First-principles data

formula	space group	method	energy of formation [eV per atom]
trigonal NbBi$_4$Y$_7$Ca$_4$S$_8$	P3m1, No. 156	r2SCAN	-1.74